Calculated properties

## HfSiO4 (space group I41/amd), Sb migration by the interstitial mechanism, path: the lowest for long-range travel along one line, charge +3
r2SCAN meta-GGA results
remark: a rival form or path lies close; not checked against measurements
migration volume (positive if pressure raises the barrier): -2.7 Å^3
∂E_m/∂ε_biax in the (001) plane, tensile strain positive: 29 meV/%
strain sensitivity of the diffusion (migration) barrier, ∂E_m/∂ε, uniaxial stress along [100], tension positive: 14 meV/%

## antipolar o-Hf0.5Zr0.5O2 (Pbca) with Ti substituted at 12.5% of the cation sites, clamped to the polar phase's (001) plane at +2% biaxial strain, in its own lowest orientation, one quasi-random Hf14Zr14Ti4O64 cell
r2SCAN+rVV10 results
average AIM (Bader) charge of Ti: 2.35 e
average AIM (Bader) charge of Hf: 2.73 e
average AIM (Bader) charge of Zr: 2.69 e
average AIM (Bader) charge of O: -1.33 e

## amorphous GeSe2, reaction Ge-Se + HCl → Ge-Cl + H-Se of one molecule with one Ge-Se bond, at one 2.4 Å bond picked for a low product, with the attacked Ge bonded to 4 Se, and the leaving Se to 2 Ge at an angle of 79° to the bond
rev-vdW-DF2 on r2SCAN+rVV10 geometries results
remark: the same calculation in r2SCAN+rVV10 missed its lab check on reaction energies; a learned potential made the glass
overall reaction energy from the free gas molecule and guest-free glass to the product (negative if downhill): -0.36 eV

## clean GaN(10-10), reaction NH2N(CH3)2(g) → NH2* + N(CH3)2* (dissociative adsorption; NH2 goes to the N atom and N(CH3)2 to the Ga atom) at two top atoms that face each other across a trough (bare Ga and bare N), 1.32 nm² cell
rev-vdW-DF2//r2SCAN+rVV10 results
remark: r2SCAN+rVV10 missed its lab check on barriers
energy barrier measured from the adsorbed state: 2.38 eV
TS energy vs. separated reactants: 0.28 eV
ΔE‡_rev: 1.58 eV

## α-cristobalite SiO2(101) with 4.9 single silanols per nm², reaction Si-O-H* + InMe3 → Si-O-InMe2* + CH4 (next cycle's ligand exchange; following O-H* + SiCl4 → O-SiCl3* + HCl and then O-SiCl3* + H2O → O-SiCl2(OH)* + HCl and then O-SiCl2(OH)* + H2O → O-SiCl(OH)2* + HCl and then O-SiCl(OH)2* + H2O → O-Si(OH)3* + HCl; the grafted Si is bonded to one O of the surface), 1.63 nm² cell
HSE06-D3(BJ)//r2SCAN+rVV10 results
computed band gap of the thin slab before the reaction step (surface states included): 7.65 eV
pre-reaction HOMO level of the slab relative to E_vac: -8.90 eV
energy of the slab's lowest unoccupied state relative to the vacuum level before reaction: -1.25 eV
computed thin-slab band gap with surface states for the activated complex: 5.58 eV
computed band gap of the thin slab after the reaction step (surface states included, any gas-phase product removed): 5.81 eV
slab HOMO energy vs. vacuum after reaction (any gas-phase product removed): -7.36 eV

## bixbyite indium oxide, C atom occupying an O lattice site complexed with a Zn atom occupying an In lattice site (C_O–Zn_In), charge +3, on the In site with 6 O at 2.13 to 2.23 Å, atom: O with 1 C at 1.29 Å and 2 In at 2.28 to 2.35 Å, 1.3 Å from the defect
PBEsol ΔSCF on r2SCAN geometries results
remark: such values missed their lab check
O 1s BE shift vs. pristine crystal: 3.21 eV

## zinc-blende indium phosphide (space group F-43m), B atom occupying a P lattice site (B_P), neutral, 2 unpaired electrons, 1e20 defects/cm³
PBEsol (partly with r2SCAN force constants) + T-matrix and Boltzmann transport results
remark: the same calculation in r2SCAN missed its lab check; leaves out scattering by the defect's spin or reorientation; rough, as its electronic state depends on the k-points; sensitive to a small gap between the defect's levels
relative reduction in κ_ph (300 K): 59 %
added lattice thermal resistivity Δ(1/κ_L) at 300 K: 28 m K/kW

## baddeleyite-type hafnium oxide, Si atom occupying a Hf lattice site complexed with the Cu interstitial (Si_Hf–Cu_i), charge +2, spin 1/2, about C1 symmetry, nucleus: O with 1 Cu at 1.92 Å and 3 Hf at 2.13 to 2.17 Å, 1.92 Å from the atom with the most spin
HSE06 hybrid DFT results
isotropic hyperfine parameter a for ¹⁷O: -27.4 MHz
A_dip(¹⁷O) (A∥ = A_iso + 2A_dip): -13.5 MHz
¹⁷O NQCC: -2.76 MHz
EFG asymmetry parameter η: 0.50
integrated spin magnetization in the atom's Voronoi volume: 0.071 electrons
s contribution to the site's PAW-sphere spin magnetisation: 0.004 electrons

## amorphous InGaZnO_x (In/Ga/Zn molar ratio 4/1/1), O atom (of a hydroxyl; neighbours Zn at 2.06 Å (which has 4 O), Zn at 2.15 Å (4 O), In at 2.25 Å (6 O); H at 0.973 Å; 0.97 Å from the defect) at interstitial H (charge +1; as a hydroxyl; nearest metals Zn at 2.4 Å, Zn at 2.5 Å, In at 2.6 Å, Ga at 2.6 Å and Ga at 2.8 Å), 1 eV broadening, energy scale calibrated to ZnO's measured peak
r2SCAN with a full core hole results
remark: such values missed their lab check; a learned potential made the glass
O K-edge absorption threshold (taken at a cross-section of 0.25 Mb): 533.64 eV
intensity-weighted mean energy of the O K-edge absorption (528–548 eV): 539.20 eV
O K-edge XANES peak energy (peak 1 of 2): 535.7 eV
O K-edge photoabsorption peak location (no. 2 of 2): 537.4 eV

## Sr-substituted polar orthorhombic Hf0.5Zr0.5O2 with Sr on 6.25% of cation sites and 3.12% of the O sites vacant to compensate it, clamped to the polar phase's (111) plane at +2% biaxial strain, in its own lowest orientation, one quasi-random Hf15Zr15Sr2O62 cell
r2SCAN+rVV10 results
remark: the best-oriented polar phase is strongly distorted
V per cation: 34.51 Å^3
mean in-plane stress (tensile positive): 3.4 GPa

## near-interface C_Si defect in SiO2/4H-SiC(1-100), 5.8 Å into the amorphous SiO2 from interface 1, at a site bonded to 4 O
HSE06 hybrid DFT results
remark: one site in one model; shallow levels aren't counted; includes a wider rearrangement of the stack; its depth differs with its charge
trap charge state in equilibrium with E_F at E_v of 4H-SiC: 1 e
thermodynamically stable charge state with the Fermi level at the 4H-SiC CBM: 0.00 e

## amorphous In-Ga-Zn oxide (In:Ga:Zn = 1:4:1), O atom (bonded to 2 Ga and 1 Zn at 1.84 to 1.94 Å), defect-free, quenched sample 8
r2SCAN meta-GGA results
remark: such values missed their lab check; a learned potential made the glass
nuclear quadrupole coupling constant C_Q of ¹⁷O: 5.37 MHz
EFG asymmetry parameter η: 0.48

## ZnO(0001) (wurtzite, hydroxylated, 5.6 bridging OH/nm²), O atom (in C2H7O3Sn; bonded to H and Sn) of the adsorbed product of the step O-Sn(OMe)3* + H2O → O-Sn(OH)(OMe)2* + MeOH (earlier: Sn(OMe)4 monomer binds at O-H and loses OMe as MeOH), coverage 0.92 per nm²
r2SCAN on r2SCAN+rVV10 geometries results
remark: the slab has an unscreened polarization field; the product may have lower forms
initial-state Bader charge of O (no core hole): -1.25 e
Bader charge of O with the core hole (hole charge included): -0.75 e
increase in the adsorbate's Bader electron population with the core hole (an overestimate of the charge transfer): 0.26

## Be-substituted polar orthorhombic HfO2 with Be on 3.12% of cation sites and 1.56% of the O sites vacant to compensate it, clamped to the polar phase's (111) plane at -2% biaxial strain, in its own lowest orientation, one quasi-random Hf31BeO63 cell
HSE06 on r2SCAN+rVV10 geometries results
remark: not checked against measurements
relative energy with respect to the ferroelectric Pca2_1 film: 0.0 meV per formula unit

## La-substituted polar orthorhombic HfO2 with La on 6.25% of cation sites and 1.56% of the O sites vacant to compensate it, clamped to the polar phase's (001) plane at -3% biaxial strain, in its own lowest orientation, one quasi-random Hf30La2O63 cell
r2SCAN+rVV10 results
remark: not checked against measurements
relative energy with respect to the ferroelectric Pca2_1 film: -58.6 meV per formula unit

## W at the coincidence interface of Cu(111) with Ta-terminated trigonal Ta2N(0001), most stable site, one solute atom per 0.72 nm², matched at 13:9 surface cells, rotated by 13.9°, Ta2N strained by -1.2% and -1.2%
r2SCAN meta-GGA results
remark: an idealized interface, with no sites tried inside the Ta2N
r_min(W–Cu) measured from the solute: 2.48 Å
r_min(W–Ta) measured from the solute: 2.66 Å
net atomic charge of the W solute (Bader): -0.03 e
Voronoi cell volume of the W solute: 13.3 Å^3

## amorphous In-Ga-Zn oxide (In:Ga:Zn = 3:1:1), O atom (bonded to 2 In and 1 Zn; 2.97 Å from the defect) at an O vacancy (charge 0; the missing O was bonded to 3 In and 1 Zn; nearest metals In at 2.0 Å, In at 2.1 Å, Zn at 2.5 Å, In at 2.7 Å and Zn at 2.9 Å)
r2SCAN meta-GGA results
remark: not checked against measurements; a learned potential made the glass; it may ionize in a larger cell; with the core hole its sign may differ
O 1s binding energy shift in the initial-state approximation, relative to the O mean in the pristine film: 0.03 eV
initial-state O 1s core-level binding energy shift relative to the same atom in the defect-free structure: -0.04 eV

## monoclinic zirconia (space group P2_1/c), N atom occupying an O lattice site complexed with the F interstitial (N_O–F_i), charge -1, spin 1/2, on the O site with 3 Zr at a mean 2.09 Å, about C1 symmetry, nucleus: Zr with 7 O at 2.05 to 2.29 Å, 4.4 Å from the atom with the most spin
DD-PBE0 on HSE06 geometries results
remark: this charge is never the stable one; the isotropic part is numerically unsure by about 3 MHz; the isotropic part lacks core polarization
a_iso(⁹¹Zr): -5.71 MHz

## Al3Hf (space group I4/mmm), free-standing 0.77 nm diameter [001] nanowire, D022 structure, 24 atoms per repeat, as Al18Hf6
PBEsol on rescaled r2SCAN geometries results
remark: this method missed its lab check on elements' work functions; partly reconstructed from the ideal cut
work function: 3.78 eV

## amorphous Ga2O3, O atom (bonded to 3 Ga; 2.84 Å from the defect) at interstitial H (charge -1; as H on metal; nearest metals Ga at 1.7 Å, Ga at 1.8 Å, Ga at 2.6 Å, Ga at 2.9 Å and Ga at 3.2 Å)
r2SCAN meta-GGA results
remark: such values missed their lab check; a learned potential made the glass; usually not the lowest form at this charge
nuclear quadrupole coupling constant C_Q of ¹⁷O: 5.18 MHz
EFG asymmetry parameter η: 0.57

## reaction Ru(PhEt)(chd)* → Ru(cyclo[CH2CHCHCHCHCH])(PhEt)* + H* on Ru(10-15) precovered with 11.8 H per nm², 1.69 nm² cell, PhEt: ethylbenzene, chd: 1,3-cyclohexadiene
harmonic transition-state theory on r2SCAN+rVV10//rev-vdW-DF2 results
remark: the same calculation in rev-vdW-DF2 missed its lab check on clean surfaces' barriers; an adsorbate's ring lies on the surface, and has nearly left its metal; the barrier may be too low, as DFT didn't follow the whole path; may be too fast, as any rise to the separated fragments isn't counted
log10 k_fwd (s⁻¹) at 200 °C: 9.1
log10 k_fwd (s⁻¹) at 300 °C: 9.7
log10 k_fwd (s⁻¹) at 400 °C: 10.2

## amorphous In-Ga oxide (In:Ga = 1:5), O atom (bonded to 1 In and 2 Ga at 1.85 to 2.02 Å), defect-free, quenched sample 8
r2SCAN meta-GGA results
remark: such values missed their lab check; a learned potential made the glass
nuclear quadrupole coupling constant C_Q of ¹⁷O: 5.40 MHz
EFG asymmetry parameter η: 0.30

## cubic gallium antimonide, Si atom occupying a Sb lattice site complexed with a Sb monovacancy (Si_Sb–V_Sb), charge +2, atom: Si with 4 Ga at 2.39 to 2.46 Å, part of the defect
PBEsol ΔSCF on r2SCAN geometries results
remark: such values missed their lab check; one k-point can split like atoms by about 0.3 eV; the frozen core may make Si's shifts 10 to 20% too large
Si 2p core-level binding energy shift relative to substitutional Si on the Sb site in charge state -1: 0.60 eV

## amorphous GaZnO_x (Ga/Zn = 2/1), O atom (bonded to 2 Ga and 1 Zn; 2.66 Å from the defect) at an O vacancy holding two H (charge 0; as two H on metals; the missing O was bonded to 2 Ga and 1 Zn; nearest metals Ga at 1.7 Å, Ga at 1.9 Å, Zn at 2.0 Å, Zn at 3.0 Å and Ga at 3.1 Å)
r2SCAN meta-GGA results
remark: not checked against measurements; a learned potential made the glass; with the core hole its sign may differ
O 1s binding energy shift in the initial-state approximation, relative to the O mean in the pristine film: -0.39 eV
initial-state O 1s core-level binding energy shift relative to the same atom in the defect-free structure: -0.05 eV

## Si adatom on W(100)
r2SCAN+rVV10 results
remark: the slab's magnetism may be an artefact
shortest interatomic distance to W at the equilibrium adsorption site (lowest in energy): 2.53 Å
h_ad at the global-minimum site (zero at the clean surface's outermost atom): 1.17 Å
Bader charge at the most stable site: -0.64 e
abs(μ_spin) on the adatom (Hirshfeld, lowest site): 0.00 μ_B

## amorphous InGaO_x (In/Ga = 2/1), O atom (of a hydroxyl; neighbours In at 2.13 Å (which has 6 O), In at 2.16 Å (6 O); H at 0.985 Å; 0.98 Å from the defect) at interstitial H (charge +1; as a hydroxyl; nearest metals In at 2.5 Å, In at 2.6 Å, In at 2.7 Å, In at 2.7 Å and Ga at 3.2 Å)
HSE06 on r2SCAN geometries results
remark: such values missed their lab check; a learned potential made the glass
nuclear quadrupole coupling constant C_Q of ¹⁷O: -5.60 MHz
EFG asymmetry parameter η: 0.56

## amorphous InGaZnO4 of low density (5.24 g/cm³), O atom (neighbours Zn at 1.84 Å (which has 3 O), Ga at 1.85 Å (4 O), Zn at 1.89 Å (3 O); 2.8 Å from the defect) at an O vacancy (charge +2; the missing O was bonded to 1 In and 3 Zn; nearest metals In at 2.2 Å, Zn at 2.3 Å, Zn at 2.4 Å, Zn at 2.5 Å and Ga at 3.6 Å), 1 eV broadening, energy scale calibrated to ZnO's measured peak
LAK with a full core hole on r2SCAN geometries results
remark: not checked against measurements; a learned potential made the glass; includes a lasting rearrangement of the glass
O K-edge XANES peak height (absolute cross section, peak 1 of 3): 1.00 Mb
absolute height of the 2nd of 3 peaks in the oxygen K-edge absorption spectrum: 0.66 Mb
O K-edge NEXAFS cross section at the 3rd of 3 maxima: 0.49 Mb

## Ruddlesden-Popper-type Sr4Ti3O10 with 1 La and 1 Sc substituting for Sr and Ti, respectively, per 2 formula units, lowest arrangement found, stress-free, space group P1, the ideal Ruddlesden-Popper cell's axes a ≤ b
r2SCAN+rVV10 results
remark: not checked against measurements; the Ruddlesden-Popper cell can't hold tilts that may lower it; includes local shifts around the defects
average polar displacement of Ti along a: 0.001 Å
avg. Ti polar shift ∥ b: 0.014 Å
c component of the average Ti polar displacement: 0.027 Å

## dangling bond on twofold Si-coordinated N with H added near the Si3N4/Si(001) interface, 0.1 Å into the amorphous Si3N4 from interface 2
HISS results
remark: one site in one model; a lower structure may be missing; not checked against measurements
hydrogen binding energy (positive when bound, relative to the free atom) for a charge-conserving reaction at q = 0: 5.01 eV
energy gained on binding a free hydrogen atom when the Fermi level lies at the valence band maximum of silicon: 5.01 eV
binding energy E_b with respect to a free H atom (E_F at Si mid-gap, E_b > 0 if bound): 4.42 eV
E_b vs. free H atom (E_F = E_C of Si, positive if bound): 3.72 eV

## zinc-blende gallium arsenide, Ir interstitial (Ir_i), charge +2, spin 1/2, about Cs symmetry, nucleus: As with 4 Ga at 2.45 to 2.46 Å, 6.16 Å from the atom with the most spin, mean of 2 alike
PBEsol on HSE06 geometries results
arsenic-75 quadrupolar coupling constant C_Q: 13.9 MHz
integrated spin magnetization in the atom's Voronoi volume: 0.018 electrons

## B1 magnesium oxide, B atom occupying a Mg lattice site complexed with a Mg monovacancy (B_Mg–V_Mg), charge 0, spin 1/2, about Cs symmetry, nucleus: O with 5 Mg at 2.02 to 2.07 Å, 3.06 Å from the atom with the most spin, mean of 2 alike
PBEsol on HSE06 geometries results
remark: HSE06, which gave the structure, may spread the hole too far
isotropic hyperfine parameter a for ¹⁷O: -2.91 MHz
A_dip(¹⁷O) (A∥ = A_iso + 2A_dip): -10.3 MHz
¹⁷O NQCC: 1.02 MHz
integrated spin magnetization in the atom's Voronoi volume: 0.068 electrons

## Si2N2O (space group Cmc21), Al on Si's site next to interstitial H, in its lowest form at each charge
HSEsol results
remark: the pair may not be bound; not checked against measurements
charge-state transition level (0/2-) referenced to the VBM: 4.77 eV
pressure coefficient of the (0/-2) transition level relative to the valence band maximum: 26 meV/GPa
pressure coefficient of E_C − ε(0/-2): 33 meV/GPa